r2SCAN meta-GGA predicts that a Ga atom (bonded to 4 O; 3.63 Å from the defect) at interstitial H (charge -1; as H on metal; nearest metals In at 1.7 Å, Ga at 1.9 Å, Ga at 2.9 Å, In at 3.4 Å and In at 3.5 Å) in amorphous InGaZnO4 (remark: such values missed their lab check; a learned potential made the glass; usually not the lowest form at this charge) has a ⁷¹Ga C_Q of 16.0 MHz and an asymmetry parameter of the nuclear quadrupole interaction of 0.47.